First-principles data

the reaction Al(Me-amd)(CH3)* → Al(CH3)* + Me-amd* on Ru(10-11), Me-amd: N,N'-dimethylacetamidinate by RPBE//rev-vdW-DF2 (remark: this method puts whole depositions too far uphill) -> energy of reaction with all species adsorbed separately -0.36 eV
the reaction cyclo[C(CCH)CHCH(O)CHCHCH]* → cyclo[C(CC)CHCH(O)CHCHCH]* + H* on Mo(111) by optB88-vdW//rev-vdW-DF2 (remark: not checked against measurements) -> energy of reaction with all species adsorbed separately -0.58 eV